Calculated properties

We ran hybrid DFT (HSE06) on As4Ga5InP2 (Pm) (remark: doubtful: it includes the strain energy of another functional's geometry) and found that its ΔE_mix vs. Pm In3PAs2 and Pm Ga3PAs2 is 14.32 meV atom⁻¹.